With RPBE at r²SCAN's lattice, we obtain for $\mathrm{V_{Al}}$–$\mathrm{N_{O}}$ in theta-Al$_2$O$_3$ (space group C2/m) (O site with CN = 3, q = +4, Cs defect geometry) (remark: the structure may be metastable in r2SCAN) a N–O separation averaged over 3 neighbours of the defect's nitrogen atom (100-site supercell, single-k-point sampling) of 1.263 Å.